| crystal | space group | case | theory | energy relative to the C2 ordering with 46% unlike pairs [meV per atom] |
|---|---|---|---|---|
| Ag2B2S3Se | P1 | P1 configuration, 42% heteroatomic pairs | HSE06 | 2.389 |